{"formula": "substrate-free HfO₂ film with a thickness of 5 cation layers, cut parallel to the (111) plane of the polar Pca21 crystal", "case": "polar axis c, with 1 × (O replaced by N on the positive face and H⁺ added on the negative face) per 45 Å² cell", "xc": "one-shot HSE06 on r2SCAN+rVV10 orbitals and geometries", "remark": "not checked against measurements; sensitive to the arrangement of H", "change in ionisation energy from the bare film (from the bulk band edge, mean of both faces) [eV]": -0.70}
{"formula": "free-standing (111) slab of monoclinic (P21/c) Hf₀.₅Zr₀.₅O₂ with 5 cation layers", "case": "Hf and Zr in alternate planes, with 2 H2O taken up on each face per 49 Å² cell", "xc": "one-shot HSE06 on r2SCAN+rVV10 orbitals and geometries", "remark": "not checked against measurements; sensitive to the arrangement of H", "change in ionisation energy from the bare film (from the bulk band edge, mean of both faces) [eV]": -0.42}